Computed values

## bare TiN(100), reaction Mo(CO)6 → Mo(CO)5* + CO* at a full inhibitor layer of iodoethane (bound by EtI → C2H5* + I*; 1.7 per nm²), 1.78 nm² cell, gas at 10 Pa
transition-state theory on r2SCAN+rVV10 results
remark: not checked against measurements; its electronic state is in doubt; the inhibitors move aside, over an unknown barrier; the product can fall back, so it assumes a further step that takes 1 s; with estimated vibrations
log10 of the net rate per site in s⁻¹, ignoring competing reactions (150 °C): -3.1
log10 of the net rate per site in s⁻¹, ignoring competing reactions (250 °C): -4.0
log10 of the net rate per site in s⁻¹, ignoring competing reactions (350 °C): -5.8

## amorphous SiO2 with 4.1 OH per nm², (tert-butylimido)tris(dimethylamido)tantalum adsorbed on a full inhibitor layer of (dimethylamino)trimethylsilane (bound by SiMe3(NMe2) + H* → SiC3H9* + C2H7N; 2.8 per nm²), 1.45 nm² cell
rev-vdW-DF2//r2SCAN+rVV10 results
remark: not checked against measurements; one patch of a glass that a learned potential made; the slab has a lower form
molecular adsorption energy (negative if bound): -0.59 eV

## pristine W(110), MoO2Br2 adsorbed on a full inhibitor layer of (dimethylamino)trimethylsilane (bound by SiMe3(NMe2) → SiC5H14N* + ½ H2; 2.0 per nm²), less one molecule per cell,, 1.48 nm² cell
rev-vdW-DF2//r2SCAN+rVV10 results
remark: not checked against measurements
molecular adsorption energy (negative if bound): -4.63 eV

## amorphous HfO2 film surface with an areal OH density of 6.7/nm², reaction O-H* + Hf(NEtMe)4 → O-Hf(NEtMe)3* + HNEtMe (Hf(NEtMe)4 = tetrakis(ethylmethylamido)hafnium), 1.19 nm² cell, gas at 10 Pa
transition-state theory on HSE06-D3(BJ)//r2SCAN+rVV10 results
remark: r2SCAN+rVV10 missed its lab check on sticking probabilities; an upper limit; crowded by its periodic images; includes a rearrangement of the surface; one patch of a glass that a learned potential made
log10 of the rate constant of the reaction from the adsorbed state in s⁻¹ (250 °C): 12.3

## pristine Cu(111), reaction Ru(EtCp)2 → C14H17Ru* + H* (by C-H scission; Ru(EtCp)2 = bis(ethylcyclopentadienyl)ruthenium) at a full inhibitor layer of 1,2-ethanedithiol (bound by ethanedithiol → C2H5S2* + ½ H2; 6.1 per nm²), 1.48 nm² cell
r2SCAN+rVV10 results
remark: not checked against measurements; a surface atom is drawn up, over an unknown barrier; from a constrained structure, not a true saddle
transition-state energy (relative to the separated reactants): 2.28 eV
activation barrier (from the adsorbed state): 3.02 eV
shift of the transition-state energy by the inhibitor (inhibited less uninhibited surface, each at its best site): 2.32 eV

## pristine Ru(0001), triisobutylaluminium adsorbed on a full inhibitor layer of aniline (bound by aniline → C6H6N* + ½ H2; 1.9 per nm²), less one molecule per cell,, 1.57 nm² cell
transition-state theory on r2SCAN+rVV10 results
remark: not checked against measurements; with estimated vibrations
Arrhenius activation energy of molecular desorption (250 °C): 2.51 eV
log10 of the prefactor of molecular desorption in s⁻¹ (250 °C): 19.5
log10 of the rate constant of molecular desorption in s⁻¹ (150 °C): -10.4
log10 of the rate constant of molecular desorption in s⁻¹ (250 °C): -4.7
log10 of the rate constant of molecular desorption in s⁻¹ (350 °C): -0.8